Simulation summary

Within GGA-PBEsol, AlGaIn₂O₆ in Cm, #8 is found to have a unit-cell edge length a of 12.93 Å, a cell length b of 3.202 Å, a c-axis lattice parameter of 5.971 Å, a theoretical density of 5.789 g cm⁻³, an average distance from each atom to its closest neighbor of 1.873 Å and a β (conventional cell) of 101.4 deg. Within GGA-PBEsol, In4Cl3Br in P4/mmm (at 1.5 GPa) (remark: doubtful) is found to have an electron effective mass m* of 0.11 m_0. Within rev-vdW-DF2, SiC in P6̄m2, #187 is found to have a lowest optical-branch frequency at the BZ center (negative for an imaginary mode) of 65.50 cm⁻¹. Within GGA-PBEsol, B12GeC2 in Cm (-2.4% uniaxial strain along [001]) is found to have a d_max from Ge to its first coordination shell of 2.100 Å and a mean transverse strain ε_trans of 0.598 %. BiLiO₃ in C2/m, #12 was studied in GGA-PBE, where its harmonic average of the effective mass of holes over crystal directions equals 1.682 m_0. Ti₄GaC₂Bi in P6̄m2, #187 (+0.75% uniaxial strain along [0001]) was studied in PET-OMat-S (machine-learned potential), where its average volume per atom equals 15.1 Å^3/atom. CSi₅ in P3m1, #156 was studied in LDA, where its average volume per atom equals 16.1 Å^3/atom. Within PBE+D3(BJ), ordered PtS₀.₆Se₁.₄ in Cm, #8 is found to have an enthalpy of formation of -0.39 eV atom⁻¹. Zr₂Hf₄SiGeO₁₆ in P4̄m2, #115 was studied in GGA-PBEsol, where its average volume per atom equals 12.1 Å^3/atom. Within PBE+rVV10L, ordered Ge₀.₅Si₀.₅O₂ in F4̄3m, #216 (remark: doubtful) is found to have a harmonic average of the effective mass of holes over crystal directions of 1.764 m_0. Within r²SCAN, beta-Si₃N₄ (-2% uniaxial strain along [1-100]) is found to have a lowest optical-branch frequency at the BZ center (negative for an imaginary mode) of 177.7 cm⁻¹. GaB2N2Sb in Cm (at 4 GPa) was studied in LDA+SOC, where its near-Fermi-level density of states (DOS, window half-width ≈ 0.2 eV) equals 0.316 states/eV per atom.